Q: What does ωB97X-V give for the product complex for the gas-phase ligand-exchange reaction WH3(O)F + SiH4 → WH4(O) + SiH3F (multiplicity = 1)?
A: The Si-F distance (bond that the reaction forms) is 1.61 Å and the Si-F Mayer bond order (bond that the reaction forms) is 1.08.